Simulation summary

FeCuO$_{3}$ (R-3, #148), neutral Fe self-interstitial (Fe$_\text{i}$), 40-atom supercell by DFT (PBEsol) (remark: not the ground state; doubtful: the moment doesn't fit the electron count, so bands are partly filled on this k-mesh) => cell spin magnetic moment 21.9 Bohr magnetons, largest on-site spin moment 1.661 Bohr magnetons
RbNa2TaSe4 (I-42m), Br substituting for Se, 1 in 16 by optB86b-vdW (remark: doubtful: the moment doesn't fit the electron count, so bands are partly filled on this k-mesh) => cell spin magnetic moment 0.749 Bohr magnetons, largest on-site spin moment 0.418 Bohr magnetons